Simulation summary

GaSb (space group F-43m), in uniaxial strain normal to (111), lateral lattice held
functional: r2SCAN meta-GGA
volume change (at 1.2% tensile strain): 1.2 %
volume change (at 3% tensile strain): 3.0 %
volume change (at 6% tensile strain): 6.0 %
volume change (at 9% tensile strain): 9.0 %
volume change (at 12% tensile strain): 12.0 %
volume change (at 15% tensile strain): 15.0 %

cobalt aluminide (space group Pm3̄m), relaxed [100] tensile loading at a fixed hydrostatic pressure of 4 GPa, with the pressurized crystal as the stress and strain reference
functional: r2SCAN meta-GGA
remark: run without spin, though a magnetic state lies lower at the highest stress; past the first instability in r2SCAN
volume change (at 57.5% tensile strain): 23.8 %
volume change (at 60% tensile strain): 25.2 %
volume change (at 62.5% tensile strain): 26.9 %
volume change (at 65% tensile strain): 28.3 %
volume change (at 67.5% tensile strain): 29.8 %
volume change (at 70% tensile strain): 31.4 %

Cu₆Sn₅ (space group C2/c), η′-phase structure, axes b < c < a, β = 98°, in shear on (110) along [-110], other stresses relaxed
functional: r2SCAN meta-GGA
volume change (at 19.2% shear strain): 1.9 %
volume change (at 21% shear strain): 2.3 %
volume change (at 24.5% shear strain): 4.2 %

BaTiO3 (space group P4mm), tetragonal perovskite structure, in shear on (010) along [101], other stresses relaxed
functional: r2SCAN meta-GGA
remark: in r2SCAN the structure is unstable, or nearly so, even before it's strained; the structure may change to another form before the highest stress
volume change (at 31.5% shear strain): 17.7 %
volume change (at 35% shear strain): 19.2 %
volume change (at 35.9% shear strain): 19.6 %

Ru2Al3 (space group I4/mmm), Os2Al3-type structure, in shear on (110) along [1-10], other stresses relaxed
functional: r2SCAN meta-GGA
volume change (at 18.6% shear strain): 1.1 %
volume change (at 19.2% shear strain): 1.2 %
volume change (at 20.1% shear strain): 1.3 %
volume change (at 21% shear strain): 1.4 %

aluminum arsenide (space group F4̄3m), pure shear stress on the (111) plane in the [1̄1̄2] direction
functional: r2SCAN meta-GGA
volume change (at 21% shear strain): -0.7 %
volume change (at 24.5% shear strain): -0.9 %
volume change (at 28% shear strain): -1.1 %

gallium nitride (space group P6₃mc), ordered In-for-Ga substitution (1 per 4 Ga sites), wurtzite-derived Ga₃InN₄ cell in P3m1, no net charge, (0001) planes fully occupied by indium, shear loading along [1̄21̄0] on (101̄0), relaxed so that only the applied shear stress remains
functional: r2SCAN meta-GGA
volume change (at 21% shear strain): -1.2 %
volume change (at 24.5% shear strain): -1.8 %
volume change (at 28% shear strain): -2.6 %
volume change (at 29.8% shear strain): -3.1 %
volume change (at 31.5% shear strain): -3.6 %

indium arsenide (space group F4̄3m), relaxed [100] tensile loading at a fixed hydrostatic pressure of 4 GPa, with the pressurized crystal as the stress and strain reference
functional: r2SCAN meta-GGA
volume change (at 1% tensile strain): 0.2 %
volume change (at 2.5% tensile strain): 0.6 %
volume change (at 5% tensile strain): 1.1 %
volume change (at 7.5% tensile strain): 1.8 %
volume change (at 10% tensile strain): 2.4 %
volume change (at 12.5% tensile strain): 3.2 %

HfO2 (space group Pca21), polar orthorhombic structure, axes b < c < a, in tension along [010], other stresses relaxed
functional: r2SCAN meta-GGA
volume change (at 15% tensile strain): 6.5 %
volume change (at 16.2% tensile strain): 7.3 %
volume change (at 17.5% tensile strain): 8.3 %